Computed values

compound; space group; observed; functional; result
B2MoP4; P6_3/mmc, no. 194; -; r²SCAN; net spin moment 0.00 μ_B/atom
F6PbSnSr; Cmcm, no. 63; -; r²SCAN+rVV10; ΔE_f -3.08 eV per atom
Br2CsF; P4/mmm, no. 123; -; r²SCAN; "self-trapping energy of the hole polaron 0.75 eV; STH level depth 1.92 eV"
brucite H2MgO2; -; density 2.4 g/cm³ (brucite, synthetic), cohesive energy 2007 kJ/mol (standard enthalpy of atomization); r²SCAN+rVV10; "mass per unit volume 2.47 g/cc; E_compound − E_competing phases -21 meV per atom; cohesive energy of the solid 4.35 eV per atom"
BrLaO2Pb; Cmcm, no. 63; -; r²SCAN+rVV10; volume 20.9 Å^3/atom
Cl4In2MgO2; C2/m, no. 12; -; vdW-DF-cx; net spin moment 0.00 μ_B/atom
BiF4Rb; P4/mmm, no. 123; -; r²SCAN; volume 17.5 Å^3/atom
AlAu2Pa; Fm-3m, no. 225; -; r²SCAN; ΔE_f -0.44 eV per atom
lithium-doped CuI with a dopant concentration of 10^17.9 cm⁻³, grown at 250 °C and anion share 0.75; -; -; VASP (PBEsol with hybrid band edges); "log10 hole carrier concentration (cm-3) 18.82; acceptor ionization energy 0.150 eV; log10 of the compensating charge concentration in cm⁻³ 17.1"
(0001)-oriented CuPdPt surface; P-3m1, no. 164; -; r²SCAN; E_surf 1.40 J m-2
SrAgSn; Pnma; -; PBE; ΔE_f -0.51 eV per atom
ScTe2Tl; R-3m, no. 166; -; r²SCAN+rVV10; net spin moment 0.00 μ_B/atom
Ag3O4P; C2/c, no. 15; -; r²SCAN; calculated band gap E_g 0.76 eV
(01-12)-oriented F6NiZn surface; R-3, no. 148; -; DD-RSH-CAM, with the vacuum from r²SCAN+rVV10; "depth of the valence band maximum below the vacuum level from DD-RSH-CAM 13.50 eV; electron affinity χ calculated with DD-RSH-CAM 7.24 eV"
LaNaPo2; Fd-3m, no. 227; -; r²SCAN+rVV10; net spin moment 0.00 μ_B/atom
KSe2Zr; R-3m, no. 166; -; PBE; "mass per unit volume 4.64 g/cc; E_compound − E_competing phases 14 meV per atom; cohesive energy of the solid 4.43 eV per atom; total density of states (TDOS) at E_F 0.48 per eV per atom"